First-principles data

Within DD-RSH-CAM, KBePO4 (space group Pna21) is found to have a calculated band gap E$_g$ of 10.12 eV. Within r2SCAN+U, Mn$_3$F$_7$ (space group Cc) is found to have a mean atomic volume of 14.8 Å³/atom. BaRuO$_4$ (space group I$\bar{4}$2m) was studied in r2SCAN meta-GGA, where its maximum on-site magnetic moment equals 0.80 Bohr magnetons, its J$_s$ equals 0.00 T and its FM stabilisation energy against the most favourable competing order equals -12 meV per magnetic atom. Within HSE06 hybrid DFT, K$_3$CuC$_4$ (space group P4$_2$/mcm) is found to have a calculated band gap E$_g$ of 3.74 eV.